Y5RuCu4 (P4/mmm) by r²SCAN → a-axis length 3.450 Å, c 17.25 Å, ρ_calc 6.469 g/cm³, ⟨d_NN⟩ 2.975 Å, min. internuclear distance 2.943 Å
NbW3Mo2C3 (P3m1), vanadium on the Nb site, 1 in 4 by PBEsol+DMFT → long-time d-shell moment in the paramagnet (maximum over sites) 0.120 μB, largest instantaneous d-shell magnetic moment 1.779 μB
Ba2TiMnSe6 (P-3m1) by HSE06 → calculated band gap E_g 0.00 eV
Pt4Sn3GeSe4 (P1) by HSE06 → ρ_calc 10.50 g/cm³, ⟨d_NN⟩ 2.555 Å, a-axis length 6.198 Å, unit-cell edge length b 6.225 Å, c 6.250 Å, mean interatomic distance between tin and its 4 nearest neighbouring atoms 2.622 Å